First-principles data

With PBEsol+DMFT, we obtain for Fe3Ru5 [P2/m] a largest lasting moment of a d shell in the paramagnet of 0.968 μB, a largest instantaneous moment of a d shell of 2.080 μB and a mass enhancement of the quasiparticles of 1.755.
Calculations on CsAgF6 [R-3, #148] with PBEsol yield a formation energy of -1.40 eV/atom.
With MS0, we obtain for NbRu5NiAl5 [I-4m2, #119] a volume of 13.4 Å³/atom.
With PBEsol, we obtain for FeCo5Ga4 [P4/mmm, #123] (+1.6% isotropic strain within the (100) plane) a lattice constant c of 14.37 Å, a density of 9.069 g/cm³, a mean distance to the nearest neighbour of 2.457 Å, a shortest distance from Fe to its first shell of neighbours of 2.425 Å, a longest distance from Fe to its first shell of neighbours of 2.425 Å and a strain normal to the (100) plane of -1.916 %.
Calculations on Si3Ge5 [R3m] (+3% biaxial strain in the (0001) plane, other dimensions held) with v2-sregTM yield a calculated band gap of 0.26 eV.
Calculations on Ga3B3As4P2 [P3m1, #156] with PBEsol yield a formation energy of 0.01 eV/atom.
Calculations on ordered Zr0.5Ti0.5Se2 [P2/m, #10] with optPBE-vdW yield a density of states within about 0.2 eV of the Fermi level of 0.177 states/eV per atom.
With LDA, we obtain for TaSe2 (tantalum diselenide) [R-3m, #166] (under uniaxial strain of +1.6% in the [1-100] direction) a density of states within about 0.2 eV of the Fermi level of 0.587 states/eV per atom and a mean Fermi velocity of 4.630 10⁵ m/s.
With MS-B86bl, we obtain for CsRbCu2F6 [I422] (at 6 GPa) a volume of 14.5 Å³/atom.
With mBJ, we obtain for Ta2O5 [C2/m] an onset of strong absorption (10 per μm) of 5.133 eV, a reflectance at 589 nm of 7.921 %, a refractive index at 589 nm of 1.783, an extinction coefficient at 589 nm of 0.000, a refractive index at 193 nm of 2.034 and an extinction coefficient at 193 nm of 0.518. Measurements on Ta2O5 (phase not stated) find a refractive index of 2.28 (at 400 nm).
Calculations on UCoSb2 [P4/nmm, #129] with PBEsol+SOC (remark: not the ground state) yield a magnetic moment of 0.42 μB/atom.
Calculations on Bi2Ir2O7 (bismuth iridate) [Fd-3m, #227] with vdW-DF-C09 yield a density of states within about 0.4 eV of the Fermi level of 0.352 states/eV per atom.
With MACE-MPA-0 (machine-learned potential), we obtain for BiNi2GaO6 [R3, #146] (-1.2% isotropic strain within the (11-20) plane) an energy relative to the unstrained cell of 2.960 meV/atom and a mean in-plane stress, positive in tension of -3.553 GPa.
Calculations on Li4Ge2S5O [Cm, #8] with r2SCAN yield an electron effective mass of 0.42 m_e.
Calculations on HfSnS4 [P2/m, #10] with HSE06 yield a calculated band gap of 0.84 eV.
Calculations on AlHf2NbO8 [I-4m2, #119] with PBEsol yield a volume of 12.0 Å³/atom.
With LDA, we obtain for As2O3 (arsenic trioxide) [R3m, #160] (under uniaxial strain of -2% in the [1-100] direction) (remark: doubtful: it relaxed to a cell whose proportions differ from the given one's by over 8%) a hole mass (harmonic mean over directions) of 0.658 m_e, an energy relative to the unstrained cell of 2.645 meV/atom and a uniaxial stress, positive in tension of -2.562 GPa.
Calculations on SrFe2ZrO6 [P4/mmm, #123] with rigid-ion Morse (force field) yield a volume of 11.2 Å³/atom.
Calculations on SrRh6Sn3As [P-6m2, #187] with PBEsol yield a formation energy of -0.55 eV/atom.
With BLYP, we obtain for Sc5CuSe6S2 [R3m, #160] a calculated band gap of 1.05 eV.
Calculations on Ag2In2GaSn3 [C222, #21] (+1% isotropic strain within the (100) plane) with r2SCAN (remark: doubtful) yield a density of states within about 0.2 eV of the Fermi level of 0.322 states/eV per atom.
With HSE12, we obtain for AlIr2Cu21 [P2/m, #10] a density of states within about 0.4 eV of the Fermi level of 0.225 states/eV per atom.
With PBEsol, we obtain for La4Sc4Ge4CN [Cmmm] a density of states within about 0.4 eV of the Fermi level of 0.497 states/eV per atom.
With PBEsol, we obtain for LiTaO3 [P4/mbm] a density of 6.924 g/cm³, a mean distance to the nearest neighbour of 2.051 Å, a lattice constant a of 5.373 Å, a lattice constant c of 3.919 Å and a shortest distance from Ta to another atom of 1.959 Å. As measured, LiTaO3 (R3c) has a density of 7450 kg/m³, or 7.45 g/cm³ (single crystal, trigonal 3m).